crystal  case  method  remark  mixing energy relative to isostructural Ti2SSe3 and Ti2STe3 sheets [meV per atom]
Ti4S2Te5Se  isolated sheet  DFT-LDA  doubtful: the cell and its end members may not have kept one structure  -2.075